DFT results

According to PBEsol, MnPdNiGa (space group I4̄m2, tetragonal) has an elastic tensor component C12 of 155.6 GPa, an elastic tensor component C13 of 150.1 GPa, an elastic tensor component C33 of 237.0 GPa, an elastic tensor component C44 of 86.25 GPa, a maximum local spin moment of 3.500 μ_B and a Poisson's ratio (Voigt–Reuss–Hill average) of 0.341.
According to PBEsol, Ir₂CoAl (space group P3m1, trigonal) has an elastic tensor component C12 of 163.3 GPa, an elastic tensor component C13 of 140.2 GPa, an elastic tensor component C33 of 475.4 GPa, an elastic tensor component C44 of 106.8 GPa, a maximum local spin moment of 1.052 μ_B and a Poisson's ratio (Voigt–Reuss–Hill average) of 0.275.
At the r2SCAN level, PdNi3 (space group R-3m) shows an elastic tensor component C12 of 150.5 GPa, an elastic tensor component C13 of 125.4 GPa, an elastic tensor component C33 of 352.2 GPa, an elastic tensor component C44 of 78.43 GPa, a maximum local spin moment of 0.867 μ_B and a Poisson's ratio (Voigt–Reuss–Hill average) of 0.313.
At the PBEsol level, WCo2Ni (space group I-4m2) shows an elastic tensor component C12 of 249.5 GPa, an elastic tensor component C13 of 215.7 GPa, an elastic tensor component C33 of 428.3 GPa, an elastic tensor component C44 of 171.1 GPa, a maximum local spin moment of 0.589 μ_B and a Poisson's ratio (Voigt–Reuss–Hill average) of 0.299.
According to PBEsol, FeRhCoGa (space group F4̄3m, cubic) has an elastic tensor component C12 of 191.3 GPa, an elastic tensor component C44 of 119.3 GPa, a maximum local spin moment of 2.994 μ_B, a Poisson's ratio (Voigt–Reuss–Hill average) of 0.354, an aggregate compressional wave velocity V_P of 5.571 km/s and a polycrystalline transverse sound velocity of 2.646 km/s.
At the PBEsol level, MnNi₂Zn (space group I4/mmm, tetragonal) shows an elastic tensor component C12 of 102.3 GPa, an elastic tensor component C13 of 166.2 GPa, an elastic tensor component C33 of 215.0 GPa, an elastic tensor component C44 of 130.3 GPa, a maximum local spin moment of 3.195 μ_B and a Poisson's ratio (Voigt–Reuss–Hill average) of 0.318.
At the PBEsol level, NbRu₂Fe (space group P4/mmm, tetragonal) shows an elastic tensor component C12 of 213.3 GPa, an elastic tensor component C13 of 177.4 GPa, an elastic tensor component C33 of 350.6 GPa, an elastic tensor component C44 of 97.41 GPa, a maximum local spin moment of 3.091 μ_B and a Poisson's ratio (Voigt–Reuss–Hill average) of 0.329.
At the PBEsol level, LaRuCo2 (space group R3m) shows an elastic tensor component C12 of 80.90 GPa, an elastic tensor component C13 of 49.48 GPa, an elastic tensor component C33 of 169.9 GPa, an elastic tensor component C44 of 18.01 GPa, a maximum local spin moment of 1.129 μ_B and a Poisson's ratio (Voigt–Reuss–Hill average) of 0.323.
According to r2SCAN, CrIrAl₂ (space group Fm3̄m, cubic) has an elastic tensor component C12 of 171.8 GPa, an elastic tensor component C44 of 146.5 GPa, a maximum local spin moment of 3.338 μ_B, a Poisson's ratio (Voigt–Reuss–Hill average) of 0.349, an aggregate compressional wave velocity V_P of 5.379 km/s and a polycrystalline transverse sound velocity of 2.588 km/s.
According to PBEsol, WMn₂Ga (space group P4/mmm, tetragonal) has an elastic tensor component C12 of 165.9 GPa, an elastic tensor component C13 of 166.9 GPa, an elastic tensor component C33 of 379.3 GPa, an elastic tensor component C44 of 118.8 GPa, a maximum local spin moment of 0.368 μ_B and a Poisson's ratio (Voigt–Reuss–Hill average) of 0.286.
At the PBEsol level, CrIrGa2 (space group Fm-3m) shows an elastic tensor component C12 of 149.9 GPa, an elastic tensor component C44 of 74.03 GPa, a maximum local spin moment of 2.799 μ_B, a Poisson's ratio (Voigt–Reuss–Hill average) of 0.353, an aggregate compressional wave velocity V_P of 4.657 km/s and a polycrystalline transverse sound velocity of 2.220 km/s.
According to PBEsol, MnHgTe2 (space group R-3m) has an elastic tensor component C12 of 17.46 GPa, an elastic tensor component C13 of 32.32 GPa, an elastic tensor component C33 of 43.20 GPa, an elastic tensor component C44 of 14.13 GPa, a maximum local spin moment of 3.260 μ_B and a Poisson's ratio (Voigt–Reuss–Hill average) of 0.340.
According to r2SCAN, PtPdNi₂ (space group R3̄m, rhombohedral) has an elastic tensor component C12 of 145.7 GPa, an elastic tensor component C13 of 123.0 GPa, an elastic tensor component C33 of 341.3 GPa, an elastic tensor component C44 of 84.39 GPa, a maximum local spin moment of 1.016 μ_B and a Poisson's ratio (Voigt–Reuss–Hill average) of 0.304.
According to PBEsol, FeRhNi₂ (space group I4/mmm, tetragonal) has an elastic tensor component C12 of 203.0 GPa, an elastic tensor component C13 of 175.9 GPa, an elastic tensor component C33 of 337.5 GPa, an elastic tensor component C44 of 141.6 GPa, a maximum local spin moment of 2.891 μ_B and a Poisson's ratio (Voigt–Reuss–Hill average) of 0.304.
According to PBEsol, FePtPdNi (space group I-4m2) has an elastic tensor component C12 of 173.9 GPa, an elastic tensor component C13 of 187.1 GPa, an elastic tensor component C33 of 292.8 GPa, an elastic tensor component C44 of 129.0 GPa, a maximum local spin moment of 3.087 μ_B and a Poisson's ratio (Voigt–Reuss–Hill average) of 0.311.
At the PBEsol level, MnRhCoZn (space group F4̄3m, cubic) shows an elastic tensor component C12 of 197.2 GPa, an elastic tensor component C44 of 138.1 GPa, a maximum local spin moment of 2.674 μ_B and a Poisson's ratio (Voigt–Reuss–Hill average) of 0.360.